Computed values

an As dangling bond (backed by one As, one Ga and one In) with added H near the interface of Al2O3 on As-terminated In0.5Ga0.5As(001) (1.3 Å inside In0.5Ga0.5As from interface 2, where its bottom As-terminated (001) surface meets Al2O3) was studied in r²SCAN (remark: one site in one model; a lower structure may be missing; not checked against measurements), where its binding energy (positive if bound) relative to interstitial H 9.1 Å into the In0.5Ga0.5As (Fermi level at the VBM of In0.5Ga0.5As) equals 1.08 eV, its binding energy (positive if bound) relative to interstitial H 9.1 Å into the In0.5Ga0.5As (Fermi level at mid-gap of In0.5Ga0.5As) equals 1.08 eV and its binding energy (positive if bound) relative to interstitial H 9.1 Å into the In0.5Ga0.5As (Fermi level at the CBM of In0.5Ga0.5As) equals 1.08 eV.